{"compound": "MoN", "space_group": "P6_3/mmc, #194", "system": "substitutional iron on the molybdenum site (site 2 of 2), 1 in 16", "method": "DFT-PBEsol", "lattice constant a [Å]": 2.825, "lattice constant c [Å]": 11.26, "mean distance from the doped site to its 6 nearest neighbours [Å]": 2.142, "change in volume per atom [%]": -0.624}
{"compound": "Ba2Ir3O9", "space_group": "I23, #197", "method": "DFT-r2SCAN", "lattice constant a [Å]": 9.452}
{"compound": "Ca6Sn2O", "space_group": "P-3m1", "system": "(0001) surface, 11.3 Å film", "method": "r2SCAN+D3(BJ)-ATM", "surface energy [J/m2]": 0.9}
{"compound": "AuAgIn", "space_group": "I4mm, #107", "method": "DFT (LDA)", "density of states within about 0.2 eV of the Fermi level [states/eV per atom]": 0.271}
{"compound": "Hf2Ti5N7", "space_group": "R-3m", "system": "Pb substituting for Ti (site 3 of 3), 6.67% Pb", "method": "DFT (LDA)", "density of states within about 0.4 eV of the Fermi level [states/eV per atom]": 0.387}
{"compound": "PdPtNi2Si2", "space_group": "P2_1/m, #11", "method": "DFT-r2SCAN", "volume [Å³/atom]": 13}
{"compound": "ZnSn2", "space_group": "I4/mcm, #140", "system": "substitutional magnesium on the zinc site, 1 in 8", "method": "optPBE-vdW", "remark": "doubtful: it relaxed to a cell whose proportions differ from the given one's by over 8%", "substitution energy [eV]": -0.3}
{"compound": "PtCu6", "space_group": "R-3", "system": "(10-11) surface, 12.9 Å film", "method": "MS0", "density of states within about 0.2 eV of the Fermi level [states/eV per atom]": 0.354}
{"compound": "CaPd2Ga3", "space_group": "P6/mmm, #191", "system": "neutral missing palladium atom, 36-atom cell", "method": "DFT-r2SCAN", "density of states within about 0.4 eV of the Fermi level [states/eV per atom]": 0.411}
{"compound": "phi-AgIn2", "method": "DFT-HSE06", "density of states within about 0.4 eV of the Fermi level [states/eV per atom]": 0.355}
{"compound": "MoNbSe4", "space_group": "Pmma", "method": "HSE06+D3(BJ)", "theoretical band gap [eV]": 0.0}
{"compound": "Zr2CoSi", "space_group": "Pmc2_1, #26", "system": "neutral missing zirconium atom (next to 4 Co and 3 Si), 32-atom cell", "method": "DFT-r2SCAN", "density of states within about 0.4 eV of the Fermi level [states/eV per atom]": 0.850}